crystal, functional, dipole moment change on excitation [D]
"hBN with C on B(-1,-2) B(0,0) N(-1,-2) N(0,-1)", r²SCAN Berry phase and orbital centroids, 5.64